Computed values

TM predicts that IrGe2 (C2/m) (remark: doubtful: it includes the strain energy of another functional's geometry) has a formation energy of -0.3 eV per atom.